Simulation summary

DFT (r2SCAN) run on Ni3CuAl2 (space group P4/mmm), neutral Ni-on-Cu antisite defect, periodic cell with 24 atoms (remark: doubtful: the average over energy may be far from the value at the Fermi level itself, and can even change the other way) finished: density of states N(E) averaged over approximately EF ± 0.4 eV = 0.548 states/eV per atom
DFT (r2SCAN) run on CaNiCuSi2 (space group I-4m2), neutral N in an interstitial position, periodic cell with 25 atoms finished: density of states N(E) averaged over approximately EF ± 0.4 eV = 0.380 states/eV per atom
DFT-PBEsol run on rutile VO2 (space group P42/mnm), Se substituting for O, 25% Se finished: density of states N(E) averaged over approximately EF ± 0.4 eV = 0.548 states/eV per atom, near-EF spin polarization = 64.94 %, total magnetic moment per cell = 2 μ_B, maximum spin magnetic moment on a single atom = 0.995 μ_B
r²SCAN+SOC run on Hf2Nb2C3 (space group P-1), neutral vacancy on the C sublattice (next to 3 Hf and 3 Nb), periodic cell with 35 atoms finished: density of states N(E) averaged over approximately EF ± 0.4 eV = 0.355 states/eV per atom
HSE12s run on Cr3C (space group Pnma) finished: density of states N(E) averaged over approximately EF ± 0.4 eV = 0.508 states/eV per atom
DFT (LDA) run on TaZnAl2 (space group P4/mmm), Sn incorporated on the Ta sublattice, 1 of 8 replaced finished: density of states N(E) averaged over approximately EF ± 0.4 eV = 0.417 states/eV per atom
DFT (LDA) run on Au5Sn (space group R32), Co substituting for Sn, 1 in 4 (remark: doubtful) finished: density of states N(E) averaged over approximately EF ± 0.4 eV = 0.473 states/eV per atom
DFT-PBEsol run on NbAu2Zn3 (space group P4/mmm) finished: density of states N(E) averaged over approximately EF ± 0.4 eV = 0.402 states/eV per atom
SG4 run on Sr3Ga2As4 (space group C2/m), Cd incorporated on the Ga sublattice, 1 of 6 replaced finished: density of states N(E) averaged over approximately EF ± 0.4 eV = 0.200 states/eV per atom
hybrid DFT (HSE06) run on Nb3Rh (space group Pm-3n), Pd substituting for Nb, 1 in 24 finished: density of states N(E) averaged over approximately EF ± 0.4 eV = 0.592 states/eV per atom
DFT (LDA) run on Hf2TiRu4Al (space group Pmmm) finished: density of states N(E) averaged over approximately EF ± 0.4 eV = 0.374 states/eV per atom
DFT (r2SCAN) run on LaPdZnGe2 (space group I-4m2), Ni incorporated on the Zn sublattice, 1 of 5 replaced finished: density of states N(E) averaged over approximately EF ± 0.4 eV = 0.336 states/eV per atom
r²SCAN+SOC run on TiMoC (space group R3m) finished: density of states N(E) averaged over approximately EF ± 0.4 eV = 0.689 states/eV per atom
HSEsol run on Hf4S3Se3Te2 (space group P1), neutral vacancy on the S sublattice (site 3 of 3), periodic cell with 24 atoms finished: density of states N(E) averaged over approximately EF ± 0.4 eV = 0.216 states/eV per atom
DFT-PBEsol run on YZn12 (space group C2/m), Mg incorporated on the Zn sublattice (site 3 of 3), 1 of 24 replaced finished: density of states N(E) averaged over approximately EF ± 0.4 eV = 0.227 states/eV per atom
hybrid DFT (HSE06) run on Mg2PdBi (space group P4/mmm), neutral Pd-on-Bi antisite defect, periodic cell with 32 atoms finished: density of states N(E) averaged over approximately EF ± 0.4 eV = 0.295 states/eV per atom
rMS-RPBEl run on LiAg3Ru2O6 (space group C2/m), Nb substituting for Ru, 1 in 6 finished: density of states N(E) averaged over approximately EF ± 0.4 eV = 0.234 states/eV per atom, near-EF spin polarization = -79.46 %, total magnetic moment per cell = 9 μ_B, maximum spin magnetic moment on a single atom = 1.465 μ_B
r²SCAN-L run on CaYPt4Sn2 (space group P-6m2), Au incorporated on the Pt sublattice (next to 3 Ca, 4 Pt, 3 Sn and 1 Y), 1 of 16 replaced finished: density of states N(E) averaged over approximately EF ± 0.4 eV = 0.462 states/eV per atom
r²SCAN+rVV10 run on IrCoNi2Al4 (space group R-3m), neutral vacancy on the Ir sublattice, periodic cell with 32 atoms finished: density of states N(E) averaged over approximately EF ± 0.4 eV = 0.308 states/eV per atom, near-EF spin polarization = -0.02 %, total magnetic moment per cell = 6.481 μ_B, maximum spin magnetic moment on a single atom = 1.273 μ_B
DFT (LDA) run on ordered Sn0.4375Ge0.125Si0.4375 (space group P2), neutral vacancy on the Sn sublattice (site 1 of 5), periodic cell with 32 atoms (remark: doubtful: a label or description may not fit the structure that was computed) finished: density of states N(E) averaged over approximately EF ± 0.4 eV = 0.176 states/eV per atom
DFT (r2SCAN) run on MnCu3In4 (space group I4/mmm) (remark: doubtful) finished: density of states N(E) averaged over approximately EF ± 0.4 eV = 0.304 states/eV per atom, near-EF spin polarization = 5.43 %, highest Γ-point phonon frequency of the simulation cell = 209.0 1/cm, maximum spin magnetic moment on a single atom = 3.493 μ_B
DFT (r2SCAN) run on HfTiMoCo (space group F-43m), neutral Mo-on-Hf antisite defect, periodic cell with 32 atoms (remark: doubtful) finished: density of states N(E) averaged over approximately EF ± 0.4 eV = 0.691 states/eV per atom
DFT (r2SCAN) run on Y8GaSb3Te4 (space group R-3m), neutral B in an interstitial position, periodic cell with 32 atoms finished: density of states N(E) averaged over approximately EF ± 0.4 eV = 0.297 states/eV per atom
MS1 run on YAg2Si2 (space group I4/mmm), Ti incorporated on the Y sublattice, 1 of 5 replaced finished: density of states N(E) averaged over approximately EF ± 0.4 eV = 0.248 states/eV per atom, near-EF spin polarization = 10.36 %, maximum spin magnetic moment on a single atom = 1.063 μ_B